According to r2SCAN+SOC, Sc4CuAuZnAl [R3m] (1 + 1 superlattice) (remark: doubtful: it includes the strain energy of another functional's geometry) has a heat of formation of -0.52 eV per atom.

At the HSE06 level, orthorhombic Pd$_2$AlCu [No. 51] ((2,2) superlattice) shows an average volume per atom of 13.8 Å^3/atom.

At the vdW-DF3-opt2 level, trigonal In$_4$Bi [No. 164] (remark: doubtful: differences from other cells or methods may come from unequal k-meshes, smearings or other settings) shows an average DOS within approximately ±0.4 eV of the Fermi level of 0.463 states/eV per atom.

According to BEEF-vdW, orthorhombic ordered ZrSi$_{0.5}$Ge$_{1.5}$ [No. 38] has an average DOS within approximately ±0.4 eV of the Fermi level of 0.768 states/eV per atom.

At the LAK level, orthorhombic chromium nitride [No. 62] (remark: doubtful: it includes the strain energy of another functional's geometry) shows a heat of formation of -0.25 eV per atom. Experimentally, CrN (Fm-3m) has a formation enthalpy of -123.01 kJ/mol (298 K).

According to LAK, tetragonal Nb$_2$CrRh [No. 123] has an average DOS within approximately ±0.4 eV of the Fermi level of 0.725 states/eV per atom.

At the N12 level, monoclinic Pd$_2$NiPtSi$_2$ [No. 11] ((4,4) superlattice) shows an average volume per atom of 13.6 Å^3/atom.

At the MACE-MPA-0 (machine-learned potential) level, tetragonal Fe$_3$Ir$_4$Cu [No. 123] (remark: not the ground state) shows a heat of formation of 0.02 eV per atom.